DFT results

the removal of one chlorine atom from an isolated HfHCl₂ molecule to leave HfHCl was studied in r2SCAN-D4//ωB97X-D3(BJ) (remark: not checked against measurements), where its bond dissociation energy at 0 K equals 5.54 eV.
Within ωB97M-V//ωB97X-D3(BJ), the removal of one fluorine atom from an isolated TiF₃(OH) molecule to leave TiF₂(OH) (remark: not checked against measurements) is found to have a bond dissociation energy at 0 K of 5.59 eV.
Within PBE0-D3(BJ)//ωB97X-D3(BJ), the gas-phase dissociation Mo(PhEt) → Mo + PhEt (PhEt: ethylbenzene) (remark: not checked against measurements) is found to have a bond dissociation energy at 0 K of 0.99 eV.
Within CCSD(T)//ωB97X-D3(BJ), the removal of one chlorine atom from an isolated HfCl₃(OH) molecule to leave HfCl₂(OH) (remark: not checked against measurements) is found to have a bond dissociation energy at 0 K of 5.25 eV.